formula & symmetry & system & theory & result \\
\hline
rock-salt ScS & Fm-3m & - & PET-OMat-S (machine-learned potential) & GH 39.81 GPa; E_VRH 105.1 GPa; c11 219.5 GPa; c12 36.29 GPa; c44 21.01 GPa \\
Ag₂GaAlO₄ & P2/m & external pressure of 7.5 GPa & PBE & me* 0.40 m₀ \\
TiPt₂Al₃ & P-3m1 & - & MACE-MPA-0 (machine-learned potential) & volume per atom 15.6 Å³/atom \\
ordered Ta₀.₅Nb₀.₅C & P-6m2 & - & SevenNet-l3i5 (machine-learned potential) & lowest ω_opt(Γ) (< 0 if imaginary) 144.8 cm⁻¹ \\
MgCd₂Te₃ & P3m1 & (0001)-plane biaxial strain: +2%, cell clamped out of plane & PBEsol & lowest ω_opt(Γ) (< 0 if imaginary) 25.57 cm⁻¹ \\
Zr2PdPtGeSi & Pmm2 & - & PBE & me* 0.80 m₀ \\
HfNb₂C₃ & C2/m & 44% unlike-species pairs, C2/m ordering & PBE & cell length a 10.64 Å; lattice parameter b 3.201 Å; c 9.075 Å; density 9.519 g cm⁻³; average distance from each atom to its closest neighbor 2.243 Å; β angle of the conventional unit cell 115.4 degrees \\
ordered Ge₀.₁₂₅Si₀.₈₇₅ & I-42m & - & GFN1-xTB (tight binding) & calculated energy band gap 0.30 eV \\
CuAlSn₂O₆ & R3 & - & AM05 & calculated energy band gap 0.00 eV \\
PdSeS & Pca2₁ & +1.5% isotropic strain within the (001) plane & rVV10 & volume per atom 21.8 Å³/atom \\
ε-FeSi & P2₁3 & - & r²SCAN & lowest ω_opt(Γ) (< 0 if imaginary) 231.8 cm⁻¹ \\
WTiCAl & R3m & - & PBE & lowest ω_opt(Γ) (< 0 if imaginary) 150.1 cm⁻¹ \\